amorphous InGaZnO4 cooled from the melt at 270 K/ps, O atom (bonded to 4 In; 2.48 Å from the defect) at interstitial H (charge -1; as H on metal; nearest metals In at 1.8 Å, In at 1.9 Å, In at 2.6 Å, Zn at 3.2 Å and In at 3.6 Å); DFT-r2SCAN (remark: such values missed their lab check; a learned potential made the glass; usually not the lowest form at this charge; the sign means little, as η is near 1); ¹⁷O C_Q -2.50 MHz; EFG asymmetry parameter η 0.95